DFT results

r²SCAN predicts that LiHg2AlO4 [Pma2] has a ρ of 7.30 g/cm^3, a formation energy with respect to competing phases of 95 meV atom⁻¹ and a crystal binding energy relative to isolated atoms of 3.76 eV/atom.
r²SCAN gives YNb4S8 [P63/mmc] an elastic shear modulus of 48 GPa and a modulus of elasticity in tension of 119 GPa.
HSE06 with spin-orbit coupling gives AuTaO3 [C2/m] a calculated Eg of 2.47 eV.
r²SCAN gives AgCd2GaO4 [I-42m] a magnetization M of 0.00 μB/atom.
r²SCAN gives ScTa4C5 [I4/m] an elastic shear modulus of 227 GPa and a modulus of elasticity in tension of 547 GPa.
GGA-PBEsol predicts that Cs2PrTe2I [P-3m1] has a f-electron excitation energy to the unoccupied bands in the Hubbard-I approximation of 4.9 eV.
r²SCAN predicts that a (1 0 0) slab of Fe5SiN6 [C2] has an E_surf of 1.81 J m⁻².
the study of a defect (r2SCAN+rVV10, against HSE06's band edges) gives a substitutional Cd impurity at the In site in NaInS2 [R-3m] a ΔEf of the defect at midgap under optimal growth conditions for its formation of 0.08 eV.
r²SCAN predicts that ZrRe4Ge2 [P42/mnm] has a magnetization M of 0.00 μB/atom.
HSE06+D3 predicts that CdAlSbS [R3m] has a mean atomic volume of 26.2 Å3/atom.
r²SCAN gives Ba2Nb5O9 [P4/mmm] a magnetization M of 0.00 μB/atom.
r2SCAN+rVV10 gives Hg2ZnGeTe4 [I-42m] a ρ of 6.46 g/cm^3, a formation energy with respect to competing phases of 121 meV atom⁻¹ and a crystal binding energy relative to isolated atoms of 2.25 eV/atom.